First-principles data

formula & case & method & remark & reaction energy per molecule for raising the grafting density from 0 to 0.7 nm⁻² [eV] & reaction energy per molecule for raising the grafting density from 0.7 to 1.3 nm⁻² [eV] & reaction energy per molecule for raising the grafting density from 1.3 to 2 nm⁻² [eV] & reaction energy per molecule for raising the grafting density from 2 to 2.7 nm⁻² [eV] & reaction energy per molecule for raising the grafting density from 2.7 to 4 nm⁻² [eV] & reaction energy per molecule for raising the grafting density from 4 to 4.7 nm⁻² [eV] \\
\hline
bare (111) face of copper & inhibitor layer of acetic acid (bound by AcOH → C2H3O2* + ½ H2), surface cell area 1.48 nm² & rev-vdW-DF2//r2SCAN+rVV10 & r2SCAN+rVV10 missed its lab check on layers' densities and losses & -0.52 & -0.59 & -0.64 & -0.53 & -0.63 & -0.54 \\